near-interfacial oxygen vacancy in the Al₂O₃/GaN(0001) system, 4.8 Å into the amorphous Al2O3 from interface 1, the Ga face, (0001), of GaN against Al2O3, total charge 0, reaction: the O vacancy + H2 → 2 H on its cations | r²SCAN (remark: one path at one site in one model; not checked against measurements) | forward barrier: 0.98 eV | reverse barrier: 2.14 eV | reaction energy (final less initial state): -1.16 eV
near-interface Ga dangling bond backed by three N, SiO₂ on the polar faces of GaN, 0.7 Å into the GaN from interface 1, the Ga face, (0001), of GaN against SiO2, total charge 0, reaction: Ga-H + HF → Ga-F + H2 | RPBE (remark: one path at one site in one model; the H2 is bound to the site; an end point may not be fully relaxed; more than one step, with one saddle converged; not checked against measurements) | forward barrier: 0.34 eV